First-principles data

Formula & Space group & System & Method & Remark & Result \\
\hline
W2MoS5Se & Cm & sheet, 2 layers & HSE06@PBE & doubtful & CBM depth below vacuum 3.82 eV \\
InGa$_3$Al$_2$N$_6$ & P$\bar{4}$m2 & N-site C (site 3 of 3), doped with 16.7% carbon & r²SCAN+D4 & doubtful & net μ$_{spin}$ per cell 0.500 μB; maximum local spin moment 0.244 μB \\
Y$_2$O$_2$Te (yttrium oxytelluride) & I4/mmm & (100)-oriented surface, 5.8 Å thick layer & GGA-PBEsol & - & E$_{surf}$ 1.38 J/m² \\
ordered Ga$_{0.5}$Al$_{0.5}$N & P3m1 & (11$\bar{2}$0)-oriented surface, 7.8 Å thick layer & DFT-LDA & - & CBM depth below vacuum 3.74 eV \\
ordered Sn$_{0.25}$Ge$_{0.5}$Si$_{0.25}$O$_2$ & Pm & - & mBJ & - & CBM effective mass 0.32 m₀ \\
ordered Cd$_{0.5}$Zn$_{0.5}$Te & R3m & - & GGA-PBE & doubtful: it includes the strain energy of another functional's geometry & formation energy -0.34 eV/atom \\
β-germanium(IV) nitride & - & (0001)-oriented surface, 7.7 Å thick layer & WC & - & calculated direct band gap 0.801 eV \\
MnNiAl$_2$ & P4/mmm & (110)-oriented surface, 5.9 Å thick layer & GGA-PBE & - & work function Φ 4.66 eV \\
tetragonal scheelite bismuth orthovanadate & I4$_1$/a & (001)-oriented surface, 11.6 Å thick layer & BLYP & - & valence band maximum below the vacuum level 7.03 eV \\
Si$_2$CGe & P6$_3$mc & (10$\bar{1}$0)-oriented surface, 5.9 Å thick layer & PBE+D3(BJ) & - & density of electronic states g(E) within roughly 0.2 eV on either side of the Fermi level 0.427 states/eV per atom \\
ScAl2InN4 & R-3m & - & GGA-PBEsol & - & mixing energy relative to Sc$_3$InN$_4$ and Al$_3$InN$_4$ in the R$\bar{3}$m structure 26.51 meV atom⁻¹ \\
La$_3$ScIn$_2$ & P$\bar{3}$m1 & - & GGA-PBE & - & calculated band gap E$_g$ 0.00 eV \\